{"compound": "CdSnSTe", "space_group": "R3m", "method": "r2SCAN", "theoretical density [g/cc]": 6.192, "mean nearest-neighbour (NN) spacing [angstrom]": 2.925, "a [angstrom]": 4.224, "cell length c [angstrom]": 40.68, "mean Cd-site bond distance (CN = 6) [angstrom]": 2.970}
{"compound": "SnGePb4", "space_group": "P3m1", "method": "r2SCAN", "theoretical density [g/cc]": 7.523, "mean nearest-neighbour (NN) spacing [angstrom]": 2.864, "a [angstrom]": 4.714, "cell length c [angstrom]": 23.40, "mean Pb-site bond distance (CN = 4) [angstrom]": 2.953}
{"compound": "VFeGaC", "space_group": "P-3m1", "method": "PBEsol", "theoretical density [g/cc]": 7.100, "mean nearest-neighbour (NN) spacing [angstrom]": 2.114, "a [angstrom]": 2.881, "cell length c [angstrom]": 12.27, "mean Fe-site bond distance (CN = 3) [angstrom]": 1.919}
{"compound": "Sr₂CoAl₂O₆", "space_group": "C2/m", "method": "r2SCAN", "theoretical density [g/cc]": 4.325, "mean nearest-neighbour (NN) spacing [angstrom]": 1.873, "a [angstrom]": 9.375, "cell length b [angstrom]": 5.743, "cell length c [angstrom]": 6.025, "conventional unit cell angle β [deg]": 114.6}